Calculated properties

According to DFT-HSE06, W on Hf's site in monoclinic HfO2 [P21/c] (net spin 2 μB at charge -2 and 1 μB at charge -3, in a metastable form at charge -3) (remark: one charge is never the lowest (negative U); the same atoms are lower as another defect; one charge would lose its carrier to a band; the host also self-traps holes; such values missed their lab check) has a full width at half maximum of the emission band at 0 K for hole capture at charge -3 of 0.48 eV.